Calculated properties

Neutral Fᵢ in MgCu₂O₄ (I4₁/amd, tetragonal) (calculated in a cell of 28 atoms) was studied in HSE06, where its theoretical largest spacing between adjacent energy levels near the Fermi level equals 1.756 eV, its theoretical gap between the highest occupied and lowest unoccupied levels equals 1.756 eV, its M_tot per cell equals 1 μ_B and its largest local magnetic moment (spin contribution) equals 0.672 μ_B.
Ba_Cs in Cs₂CaF₄ (I4/mmm, tetragonal) (substitution level 1/10) was studied in TASK, where its theoretical largest spacing between adjacent energy levels near the Fermi level equals 8.764 eV and its theoretical gap between the highest occupied and lowest unoccupied levels equals 0.000 eV.
Cd substituting for Ga (next to 2 As and 2 P) in Ga3Al4PAs6 (Cm) (1 in 6) was studied in MVS, where its theoretical largest spacing between adjacent energy levels near the Fermi level equals 2.090 eV and its theoretical gap between the highest occupied and lowest unoccupied levels equals 0.000 eV.
Within HSE06, neutral V_Zr in a sheet of ZrS₂Br₂ (calculated in a cell of 30 atoms) is found to have a theoretical largest spacing between adjacent energy levels near the Fermi level of 2.284 eV and a theoretical gap between the highest occupied and lowest unoccupied levels of 0.258 eV.